First-principles data

DFT (r2SCAN) gives a regular Ge-O bond near the interface of GeO2 on Ge(001) (1.4 Å into the amorphous GeO2 from interface 1, total charge 0, reaction: among the atoms of Ge-O + H2O, a step that breaks Ge-O and O-H and forms Ge-O and O-H) (remark: one path at one site in one model; not checked against measurements) an initial-state energy on the reaction path, measured from the bare neutral site and isolated H2O of -0.27 eV and an energy of the final state with respect to the neutral site plus free H2O of -0.01 eV.
hybrid DFT (HSE06) gives the oxygen vacancy near the interface of nitridation-treated SiO2 on the polar surfaces of 4H-SiC (2.1 Å into the amorphous SiO2 from interface 1, the Si face, (0001), of 4H-SiC against nitrided SiO2, total charge 0, reaction: Si-Si + H2O → Si-OH + H-Si) (remark: one path at one site in one model; not checked against measurements) an initial-state energy on the reaction path, measured from the bare neutral site and isolated H2O of -0.32 eV, an energy of the transition state with respect to the neutral site plus free H2O of 0.44 eV and an energy of the final state with respect to the neutral site plus free H2O of -2.16 eV.
DFT (r2SCAN) predicts that a V_O defect in the vicinity of the interface between HfO2/SiO2 and Si0.75Ge0.25(001) coherently strained to Si (0.7 Å into the amorphous SiO2 from interface 1, the upper (001) face of Si0.75Ge0.25 against SiO2, total charge 0, reaction: Si-Si + H2O → Si-OH + H-Si) (remark: one path at one site in one model; not checked against measurements) has an initial-state energy on the reaction path, measured from the bare neutral site and isolated H2O of -0.17 eV, an energy of the transition state with respect to the neutral site plus free H2O of 0.52 eV and an energy of the final state with respect to the neutral site plus free H2O of -1.66 eV.